First-principles data

one Zn adatom on free-standing graphene with an alternating N,O rim-substituted divacancy (4 substituted sites) by RPBE on r²SCAN+rVV10 geometries (remark: the same calculation in r2SCAN+rVV10 missed its lab check) => binding energy (at its deepest site, against the free atom, positive if bound) -0.35 eV, energy relative to the free atom (at the transition state for passing through) 0.57 eV, energy relative to an adatom on the pristine sheet (at its deepest site) 0.25 eV, energy relative to an adatom on the pristine sheet (at the transition state for passing through) 0.47 eV
the gas-phase dissociative ionization e⁻ + H2S2 → HSS + H⁺ + 2 e⁻, parent molecule: disulfane by PBE0-D3(BJ)//ωB97X-D3(BJ) (remark: not checked against measurements) => thermochemical threshold energy at 0 K 16.60 eV